a shorted capacitor of polar (Pca21) Hf0.5Zr0.5O2 (001) between Ti-ended TiN(111) electrodes, 8 cation planes thick, ordered alloy, rock-salt TiN strained to fit the film, abrupt single-domain model, polarization counted from cubic fluorite, with 1/2 O added and 1/2 H added for each outermost cation at its top interface, polarized away from the top interface
functional: spin-polarized r2SCAN+rVV10 on geometries relaxed without spin
remark: not checked against measurements; the film became distorted at an interface; the reference film became distorted at an interface; includes any change in the interface's reconstruction
uncorrected OH incorporation energy at the interface, relative to the stoichiometric interface and to O2 and H2 at 0 K: -5.99 eV per OH added